DFT results

Compound	Symmetry	Method	Result
tetragonal BaMg$_{2}$Sn$_{2}$	P4/nmm, #129	DFT-r2SCAN	states at Fermi level with spin-orbit coupling 0.21 per eV per atom
orthorhombic Zr$_{2}$TaCo$_{2}$	Immm, #71	DFT-r2SCAN	states at Fermi level with spin-orbit coupling 0.80 per eV per atom; cohesive energy with spin-orbit coupling 5.75 eV/atom
tetragonal Ca$_{2}$Pt$_{4}$Zn$_{3}$Ga	P-4m2, #115	DFT-r2SCAN	states at Fermi level with spin-orbit coupling 0.33 per eV per atom
NiPd3Te8	C2/m	r2SCAN+rVV10	states at Fermi level with spin-orbit coupling 0.48 per eV per atom
monoclinic KCuSnTe$_{3}$	P2$_{1}$/m, #11	r2SCAN+rVV10	states at Fermi level with spin-orbit coupling 0.12 per eV per atom
monoclinic Ba$_{4}$Pt$_{2}$Ga$_{3}$	C2/m, #12	DFT-r2SCAN	states at Fermi level with spin-orbit coupling 0.56 per eV per atom
tetragonal MgNb$_{3}$Ir$_{4}$	P4/mmm, #123	DFT-r2SCAN	states at Fermi level with spin-orbit coupling 0.83 per eV per atom; cohesive energy with spin-orbit coupling 6.33 eV/atom
tetragonal Mg$_{2}$NiIr$_{3}$Ge$_{4}$	P-4m2, #115	DFT-r2SCAN	states at Fermi level with spin-orbit coupling 0.41 per eV per atom